{"formula": "ZnAlAsS", "sg": "Cm", "xc": "HSE", "calculated bandgap energy [eV]": 2.2}